Computed values

compound  symmetry  system  method  remark  result
graphite(0001)  -  one impact of a neutral 5 eV Ar atom, incident at 60° from the normal, on a line that passes 1.74 Å from C at the top and 1.03 Å from C at the top, slab at 0 K, at the moment of the greatest force on the projectile  r2SCAN+rVV10 on r2SCAN geometries  not checked against measurements; one trajectory, not a mean  potential energy relative to the slab at rest and the projectile at infinity 0.85 eV
adsorbate-free Ru (0001) facet  -  As atom (bonded to 3 H, and to Ru of the surface) of intact adsorbed AsH3, adsorbate coverage of 0.99 per nm²  PBEsol ΔSCF on r2SCAN+rVV10 geometries  its lab check passed, but had no case like this; its calibration, in a metal, may not carry over; at best metastable, as a reacted form is lower  arsenic 3d5/2 electron binding energy below the Fermi level after calibration against a single experimental peak 42.34 eV
the gas-phase reaction InCl2(NEtMe) → InCl2(NHMe) + C2H4  -  -  transition-state theory on CCSD(T)//ωB97M-V  not checked against measurements  log10 of the high-pressure-limit rate constant in s⁻¹ at 200 °C -16.4; log10 of the high-pressure-limit rate constant in s⁻¹ at 300 °C -11.2; log10 of the high-pressure-limit rate constant in s⁻¹ at 400 °C -7.5
amorphous In2O3  -  In atom (bonded to 6 O; 2.72 Å from the defect) at interstitial H (charge -1; as a hydroxyl; nearest metals In at 2.6 Å, In at 2.7 Å, In at 3.0 Å, In at 3.2 Å and In at 3.2 Å)  HSE06 on r2SCAN geometries  such values missed their lab check, which had only other elements; a learned potential made the glass; it may ionize in a larger cell; metals trap two of the electrons, and in HSE06 such forms are almost never as stable as charge +1; includes a lasting rearrangement of the glass  ¹¹⁵In NQCC (C_Q) 274 MHz
the gas-phase oxidative addition Ir(C2H4)(acac) + H2O → IrH(C2H4)(acac)(OH)  -  acac: acetylacetonate  transition-state theory with Eckart tunneling on PW6B95-D3(BJ)//ωB97X-D3(BJ)  the same calculation in ωB97M-V missed its lab check on rates; overstated, as the saddle lies below the reactants; may be far slower at low pressure  log₁₀[k_∞(100 °C)/(cm³ molec⁻¹ s⁻¹)] -9.4; log₁₀[k_∞(200 °C)/(cm³ molec⁻¹ s⁻¹)] -9.9; log₁₀[k_∞(300 °C)/(cm³ molec⁻¹ s⁻¹)] -10.4; log₁₀[k_∞(400 °C)/(cm³ molec⁻¹ s⁻¹)] -10.8
bare monoclinic HfO2(-111)  -  reaction HfCl3* → HfCl2* + Cl* (further dissociation; following HfCl4 → HfCl3* + Cl*; the grafted Hf is bonded to two O of the surface), 1.31 nm² cell  transition-state theory on HSE06-D3(BJ)//r2SCAN+rVV10  not checked against measurements  log₁₀ of the first-order rate constant for crossing the barrier from the start of the path, in s⁻¹, at 100 °C 4.5; log₁₀ of the first-order rate constant for crossing the barrier from the start of the path, in s⁻¹, at 200 °C 6.1; log₁₀ of the first-order rate constant for crossing the barrier from the start of the path, in s⁻¹, at 300 °C 7.2; log₁₀ of the first-order rate constant for crossing the barrier from the start of the path, in s⁻¹, at 400 °C 7.9
amorphous InGaZnO4  -  Ga atom (with a share of the trapped electrons; neighbours O at 1.89, 1.90 and 1.91 Å; nearest metal Zn at 2.56 Å; 1.7 Å from the defect) at an O vacancy (charge 0; the missing O was bonded to 1 In, 1 Ga and 1 Zn; nearest metals Ga at 1.7 Å, Zn at 1.8 Å, In at 2.4 Å, Zn at 3.2 Å and In at 3.4 Å)  DFT (r2SCAN)  a learned potential made the glass  change in s-orbital occupation in the atomic sphere relative to the same atom in the defect-free structure 0.10
Be3Ta  R-3m  r²SCAN geometry  LAK  -  (ρ₀λ)_a, constant mean free path 17.3 ×10⁻¹⁶ Ω m²; ρ₀λ product along c (constant mean free path approximation) 20.7 ×10⁻¹⁶ Ω m²; ρ×λ figure of merit (constant mean free path, from the isotropic average of the conductivity tensor) 18.3 ×10⁻¹⁶ Ω m²
the gas-phase dissociative electron attachment e⁻ + TaF → Ta + F⁻  -  -  r2SCAN-D4//ωB97X-D3(BJ)  not checked against measurements; includes a large, rough spin-orbit shift; an atom's spin-orbit lowering may be too small  thermodynamic energy threshold E_thr at 0 K 2.73 eV
layered hexagonal (held flat) GaN with Zn on 4.17% of the cation sites and Zr on 4.17% of the cation sites  -  stress-free, one quasi-random Ga44Zn2Zr2N48 cell  DFT (PBEsol)  not checked against measurements  E − E_wz 405.4 meV per formula unit
a-Hf2Si2O5N2  -  reaction Hf-N + H2O → Hf-OH + H-N of one molecule with one Hf-N bond, a 2.08 Å bond chosen as representative, with 5 O and 2 N on the attacked Hf and 1 Si and 2 Hf on the leaving N, whose other bonds make 106° and 122° with it  transition-state theory on r2SCAN+rVV10  not checked against measurements; a learned potential made the glass; other bonds change too; may be several orders of magnitude too high; the search is unsure in glasses with a metal; includes the molecule's move from another atom, where it may react more easily; the attacked bond doesn't fully break; no tunnelling or back reaction  log10(k/s⁻¹) at 25 °C, with the molecule already next to the bond -14.2
H-covered Si(110)  -  reaction H* + H* → H2(g) (recombinative desorption) at two bonded surface atoms (Si-H and Ge-H), lateral cell area of 1.25 nm²  HSE06-D3(BJ)//r2SCAN+rVV10  r2SCAN+rVV10 missed its lab check on barriers; a higher saddle may lie on the way; other bonds change too; the surface rearranged as it relaxed  activation energy E_a 2.45 eV; reverse activation barrier measured from the adsorbed final state 0.69 eV
hexagonal wurtzite Al0.67Sc0.33N having Be on 6.25% of its cation sites and compensating vacancies on 2.08% of its N sites  -  unstressed, disorder represented by a single Al29Sc16Be3N47 quasirandom cell  DFT (r2SCAN)  the same calculation in HSE06 missed its lab check  computed energy gap (counting any defect levels) 2.5 eV
4H-carborundum  -  complex of a substitutional P impurity at the C site and a Si vacancy defect, on a hexagonal Si lattice site and a quasi-cubic C lattice site, total spin moment 1 μB in the 0 charge state and 0 μB in the -1 charge state  HISS  the same atoms are lower as another defect; the spin is unsure; it has rearranged away from the named sites; one charge would lose its carrier to a band; this method missed its lab check  (-/0) thermodynamic transition level above the valence band edge 3.69 eV; (-/0) thermodynamic transition level below the conduction band edge -0.01 eV
a-Si3N4 with 4.3 NH2/nm² and 4.3 NH/nm²  -  Mo(CO)6 adsorbed on a full inhibitor layer of benzotriazole (bound by benzotriazole + NH2* → C6H4N3* + NH3; 3.4 per nm²), less one molecule per cell,, lateral cell area 1.16 nm², under 10 Pa of gas  transition-state theory on r2SCAN+rVV10  not checked against measurements; one patch of a glass that a learned potential made; the slab has a lower form; with estimated vibrations  log10 of the equilibrium fractional coverage by the intact molecule at 250 °C, ignoring reactions -6.7
Y-doped wurtzite Ga0.75Sc0.25N with Y on 12.5% of cation sites  -  fully relaxed, single Ga30Sc12Y6N48 SQS, single domain  hybrid DFT (HSE06)  the same calculation in r2SCAN+rVV10 missed its lab check  piezoelectric strain coefficient d33 19.4 pm/V; piezoelectric strain coefficient d31 -7.3 pm/V; piezoelectric strain coefficient d15 -3.0 pm/V; effective piezoelectric coefficient d33,f of a clamped film along c 10.70 pm/V
wurtzite GaN  P63mc  Ni on Ga's site, charge -1, spin 1, about C1 symmetry, nucleus: N with 3 Ga at 1.91 Å and 1 Ni at 2.02 Å, 2.02 Å from the atom with the most spin  hybrid DFT (HSE06)  -  N_p↑ − N_p↓ in the atom's PAW sphere 0.039 electrons
(110) ZnF2  -  reaction Zn* + 2 F* + H2(g) → Zn vacancy + ZnHF(g) + HF(g) at a top Zn atom (originally bonded to 5 F), A = 1.65 nm² per surface cell  HSE06-D3(BJ)//r2SCAN+rVV10  r2SCAN+rVV10 missed its lab check on which materials etch  energy change of the overall reaction per etched atom 3.74 eV
a-TiO2 with an OH site density of 4.1 sites/nm²  -  reaction O-H* + HfCp2Me2 → O-Hf(C5H5)Me2* + CpH (HfCp2Me2 = bis(cyclopentadienyl)dimethylhafnium), slab cell with a surface area of 1.46 nm²  optB88-vdW//r2SCAN+rVV10  not checked against measurements; one patch of a glass that a learned potential made  E(adsorbed products) − E(separated reactants) -1.63 eV; reaction energy from the separated reactants to the separated products -0.86 eV; annealed-surface reaction energy, separated reactants to separated products -0.96 eV; desorption energy E_des of the gas-phase product 0.77 eV
dissociative attachment process e + BiH3 → H + BiH2⁻ in the gas phase  -  -  r2SCAN-D4//ωB97X-D3(BJ)  not checked against measurements  thermodynamic energy threshold E_thr at 0 K 1.21 eV
bare (111) face of copper  -  tetrakis(dimethylamido)hafnium adsorbed on a full inhibitor layer of 1-hexyne (bound by BuCCH → C6H9* + ½ H2; 6.1 per nm²), slab cell with a surface area of 1.48 nm²  rev-vdW-DF2//r2SCAN+rVV10  not checked against measurements  adsorption energy of the intact molecule, negative when bound -0.40 eV
zincblende gallium monoarsenide  -  Mn in an interstitial position, at the global minimum of its migration energy profile  DFT (PBEsol)  the same calculation in r2SCAN missed its lab check  diagonal component of the isotropic elastic dipole tensor, P_11 = P_22 = P_33 (charge state +2, E_F at VBM, positive for lattice expansion) 6.9 eV
the aqueous cleavage of the Y-O bond of Y(OH)F(H2O)-OY(OH)2(H2O) (a cluster model of Y2O3) by HF  -  3 further explicit waters, etchant at 1 mol/L, a path on which the metal first binds the new group  PBE0-D3(BJ)/SMD//B3LYP-D4  this method missed its lab check; in ωB97M-V/SMD it lies below a neighboring minimum, so is no barrier from that side; includes the metal's uptake of water; the metal may hold too few waters; forms with a further bridge, which can be much lower, were left out  Gibbs free energy of TS2 (2 H transfers) relative to the separated reactants at 25 °C -77.4 kJ mol⁻¹
amorphous Ga-Zn oxide (Ga:Zn = 1:2)  -  Zn atom (bonded to 4 O; 2.91 Å from the defect) at an O vacancy holding one H (charge +1; as H on metal; the missing O was bonded to 2 Ga and 2 Zn; nearest metals Ga at 1.7 Å, Zn at 2.5 Å, Zn at 2.7 Å, Zn at 3.4 Å and Ga at 3.6 Å)  HSE06 on r2SCAN geometries  such values missed their lab check; a learned potential made the glass; includes a lasting rearrangement of the glass  electric quadrupole interaction constant C_Q(⁶⁷Zn) 35.1 MHz
Zn and Zr co-doped wurtzite AlN (8.33% and 8.33% of cation sites, respectively)  -  unstressed, disorder represented by a single Al40Zn4Zr4N48 quasirandom cell  r2SCAN+rVV10  this method missed its lab check  optical dielectric constant normal to the c-axis 4.70; out-of-plane optical dielectric constant (parallel to c) 4.97
gas-phase elimination of an atomic chlorine anion from RuOCl4⁻ to leave RuOCl3  -  -  ωB97M-V//ωB97X-D3(BJ)  not checked against measurements  ΔE_diss(0 K) 2.52 eV
dissociative attachment process e + SiH2(NH2) → H + SiH(NH2)⁻ in the gas phase  -  -  r2SCAN-D4//ωB97X-D3(BJ)  not checked against measurements  thermodynamic energy threshold E_thr at 0 K 2.25 eV
H-doped Σ9 (114)[1-10] symmetric tilt grain boundary in bcc Mo  -  interstitial, 2.37 solute atoms/nm²  PBEsol + Landauer transport  the same calculation in r2SCAN missed its lab check on pure metals' clean boundaries  change in specific resistance relative to the clean grain boundary -0.016 fΩ m²; area-specific resistance 0.826 fΩ m²; mean reflection coefficient for electrons 51.1 %; area-normalised Landauer conductance, G/A 0.6194 ×10¹⁵ S/m²
a 6-atom Bi cluster on Si(111), with one H on each top Si atom  -  lowest form found, unreacted with the surface  r2SCAN+rVV10  this method missed its lab check; rests on an intact structure that is metastable against reacting with the surface  energy released per atom when isolated adatoms aggregate into the cluster (positive if exothermic) 1.86 eV
WC  P-6m2  Mn migration by the interstitial mechanism  RPBE on r2SCAN geometries  -  m_Mn at the TS 0.38 Bohr magnetons
In-Ga-Zn oxide (amorphous, 5:1:3 metal atomic ratio)  -  O atom (bonded to 1 Ga and 2 Zn at 1.82 to 2.00 Å), pristine structure from quench run 4  r2SCAN with semicore states  such values missed their lab check; a learned potential made the glass  ¹⁷O quadrupole coupling constant (C_Q) 4.47 MHz
α-Al2O3  R-3c  C on Al's site, charge -1, C3 symmetry, local vibrational mode: the only one found about its light atoms  HSE06 at r2SCAN's lattice  its lab check passed, but had no case like this; further local modes may be missing  harmonic vibrational wavenumber 1008 cm^-1